When gaseous InHBr2⁻ (doublet, anion of: dibromohydridoindium) is calculated with ωB97X-D3(BJ), the vibrational wavenumber in the harmonic approximation (mode 1 out of 6, lowest first) is 59 cm⁻¹, the vibrational wavenumber in the harmonic approximation (mode 2 out of 6, lowest first) is 198 cm⁻¹, the vibrational wavenumber in the harmonic approximation (mode 3 out of 6, lowest first) is 202 cm⁻¹, the vibrational wavenumber in the harmonic approximation (mode 4 out of 6, lowest first) is 431 cm⁻¹, the vibrational wavenumber in the harmonic approximation (mode 5 out of 6, lowest first) is 447 cm⁻¹ and the vibrational wavenumber in the harmonic approximation (mode 6 out of 6, lowest first) is 1587 cm⁻¹. We ran harmonic transition-state theory on rev-vdW-DF2 on the reaction CH3C(CH)NC(CH3)(O)NC(CH2)CH2* → CH3C(CH)NC(CH3)O* + CH2C(CH2)N* on Cu(111) (remark: this method missed its lab check on barriers) and found that its 200 °C forward rate constant, log10(k/s⁻¹) is 9.7, its 300 °C forward rate constant, log10(k/s⁻¹) is 10.4, its 400 °C forward rate constant, log10(k/s⁻¹) is 10.8 and its log10 of the reverse rate coefficient in s⁻¹ per surface site at 300 °C, for unit coverages of the reacting species is 5.9. We ran r2SCAN+rVV10//rev-vdW-DF2 on the reaction SiHCl3* → SiHCl2* + Cl* on Si-terminated Mo5Si3(110) (remark: not checked against measurements) and found that its Δ$_r$E for separately adsorbed species is -2.05 eV. We ran HSE06 on Pd adatom on freestanding monolayer 1T-PtSe$_2$ (remark: such values missed their lab check) and found that its donor level (+1/0) above E$_v$ is 0.29 eV, its donor level (+1/0) below E$_c$ is 1.69 eV, its (+1/0) charge transition level relative to the vacuum level is -5.85 eV, its acceptor level (0/-1) above E$_v$ is 2.02 eV, its acceptor level (0/-1) below E$_c$ is -0.04 eV and its (0/-1) charge transition level relative to the vacuum level is -4.12 eV. We ran B2GP-PLYP-D3(BJ)//ωB97X-D3(BJ) on the gas-phase dissociative ionization e⁻ + La(vinyl)Cl2 → La(vinyl)Cl⁺ + Cl + 2 e⁻ (remark: not checked against measurements) and found that its thermochemical threshold E$_{th}$(0 K) is 10.75 eV. We ran PBE0-D3(BJ)/SMD//B3LYP-D4 on the aqueous cleavage of the Ge-H bond of Ge(SiH3)F2-H (a cluster model of SiGe) by OH⁻ (3 further explicit waters, etchant at 1 mol/L, associative path) (remark: this method missed its lab check; rough, as its top isn't a saddle; ωB97M-V's barriers for Ge and SiGe are far above those from measured etch rates) and found that its ΔG‡ at 25 °C (maximum rise in G from the reactants or any prior minimum) is 123.1 kJ mol⁻¹ and its log10 k (Eyring, per bond, k in s⁻¹, 25 °C, 1 M etchant) is -8.8. When the reaction BuSH → SBu* + H* (by S-H scission, with the H going to the surface's O; BuSH = butanethiol) on Mo(110), with half a layer of O in threefold hollows (2×1) (1.12 nm² cell, gas at 10 Pa) is calculated with transition-state theory on r2SCAN+rVV10 (remark: this method missed its lab check on sticking probabilities; the product can fall back, so it assumes a further step that takes 1 s), the base-10 logarithm of the per-site net rate in s⁻¹ at 150 °C, assuming no competing reactions is 3.7, the base-10 logarithm of the per-site net rate in s⁻¹ at 250 °C, assuming no competing reactions is 2.5, the base-10 logarithm of the per-site net rate in s⁻¹ at 350 °C, assuming no competing reactions is 0.0 and the base-10 logarithm of the per-site net rate in s⁻¹ at 450 °C, assuming no competing reactions is -1.8. When an O atom (bonded to 2 Ga and 1 Zn at 1.85 to 2.12 Å) in a-GaZnO (Ga:Zn = 5:1) (defect-free, quenched sample 1) is calculated with LAK on r2SCAN geometries (remark: such values missed their lab check; a learned potential made the glass), the ¹⁷O quadrupole coupling constant (C_Q) is 5.43 MHz. We ran r2SCAN on an O atom (neighbours Ga at 1.88 Å (which has 5 O), Zn at 2.00 Å (4 O), In at 2.11 Å (5 O); 2.81 Å from the defect) at interstitial H (charge -1; as H on metal; nearest metals Zn at 1.7 Å, In at 1.9 Å, Zn at 2.8 Å, Zn at 2.9 Å and Zn at 3.2 Å) in amorphous In-Ga-Zn oxide (In:Ga:Zn = 1:3:6) (remark: not checked against measurements; a learned potential made the glass; usually not the lowest form at this charge; without the cell's charged background, about 0.2 eV higher per unit of positive charge; with the core hole its sign may differ) and found that its ΔE$_B$(O 1s, initial state) with respect to the pristine-film O average is -0.61 eV and its initial-state O 1s core-level shift (CLS) from the same atom's binding energy in the pristine structure is -0.37 eV. We ran HSE06 on wurtzite ZnO:Y with 8.33% cation-site substitution and 4.17% of cation sites vacant for charge compensation (stress-free, one quasi-random Zn42Y4O48 cell) (remark: not checked against measurements) and found that its longitudinal bulk acoustic wave velocity along the c axis, open circuit is 5.24 km/s. We ran LAK on r2SCAN geometries on an In atom (bonded to 6 O; to 5 O without the defect; 2.73 Å from the defect) at an O vacancy holding two H (charge +2; as one H on metal and a hydroxyl; the missing O was bonded to 4 In; nearest metals In at 2.1 Å, In at 2.2 Å, In at 2.3 Å, In at 2.7 Å and In at 3.6 Å) in amorphous In-Ga-Zn oxide (In:Ga:Zn = 4:1:1) (remark: such values missed their lab check, which had only other elements; a learned potential made the glass; includes a lasting rearrangement of the glass) and found that its ¹¹⁵In nuclear quadrupole coupling constant (C_Q) is 329 MHz. We ran r2SCAN+rVV10//rev-vdW-DF2 on the Al(CH$_3$)$_3$* + IrF$_6$* → Al(CH$_3$)$_3$F* + IrF$_5$* step on the (110) surface of IrAl with mixed Al/Ir termination (remark: this method puts whole depositions too far uphill; a bond is so stretched that an adsorbate may be little more than its pieces; the surface itself rearranges) and found that its Δ$_r$E for separately adsorbed species is -2.91 eV. When monoclinic (P21/c) ZrO$_2$ with Y on 6.25% and Ge on 3.12% of cation sites and compensating vacancies on 1.56% of O sites (stress-free, one quasi-random Zr29Y2GeO63 cell) is calculated with r2SCAN+rVV10, the effective coordination number around O is 3.3 and the average bond length of O is 2.129 Å. When aluminum-doped Hf$_{0.5}$Zr$_{0.5}$O$_2$, antipolar orthorhombic phase (Pbca), 6.25% of cation sites doped, 1.56% of oxygen sites vacant as compensation (clamped to the polar phase's (001) plane at 0% biaxial strain, in its own lowest orientation, one quasi-random Hf15Zr15Al2O63 cell) is calculated with HSE06 on r2SCAN+rVV10 geometries (remark: not checked against measurements), the calculated energy gap (counting any defect levels) is 5.31 eV. We ran transition-state theory on HSE06-D3(BJ)//r2SCAN+rVV10 (no better than guessing on published processes) on the initial uptake of B2H6 with no inhibitor on bare Ge(100) in the p(2×2) buckled-dimer reconstruction relative to OH-terminated amorphous SiO$_2$ (4.1 groups/nm²) (precursor at 10 Pa) (remark: r2SCAN+rVV10 missed its lab check on sticking probabilities; first steps on ideal surfaces, not a film's selectivity; one patch of a glass that a learned potential made; the limits are for a further step that takes 1 s or no time; the slab has a lower form; this approach missed its lab check on selectivity) and found that its log10(uptake rate on bare Ge / uptake rate on SiO$_2$) at 400 °C (lower bound) is 1.7, its log10(uptake rate on bare Ge / uptake rate on SiO$_2$) at 500 °C (lower bound) is -0.1, its log10(uptake rate on bare Ge / uptake rate on SiO$_2$) at 600 °C (lower bound) is -1.5, its log10 uptake rate ratio (bare Ge/SiO$_2$, 400 °C, upper bound) is 3.9, its log10 uptake rate ratio (bare Ge/SiO$_2$, 500 °C, upper bound) is 3.5 and its log10 uptake rate ratio (bare Ge/SiO$_2$, 600 °C, upper bound) is 3.2. We ran HSE06 on a Si atom (bonded to 3 O at 1.61 to 1.62 Å and 1 Si at 2.43 Å; 1.3 Å from the defect's centre; 4.4 Å into the amorphous SiO2 from the interface) at an O vacancy (charge 0; 3.9 Å into the amorphous SiO2 from the interface) in a stack of SiO$_2$ film on the Si(001) substrate in model 2 (remark: one small model of the interface) and found that its ground-state intrinsic atomic orbital (IAO) charge on the silicon atom is 1.41 e.